Simulation summary

B3LYP-D4/C-PCM with 12 explicit outer waters run on aqueous [Sr(C6H4O2)(OH)(H2O)5]⁻ ion, square antiprismatic, singlet, ligand bound by 2 phenolic O; ligand, in any protonation state: catecholate (remark: a species often fell apart among outer waters) finished: mean bond length from Sr to the ligand's phenolic O = 2.561 Å, mean bond length from Sr to hydroxide = 2.601 Å, mean bond length from Sr to water = 2.717 Å, number of hydrogen bonds donated to the outer waters = 8, number of hydrogen bonds accepted from the outer waters = 10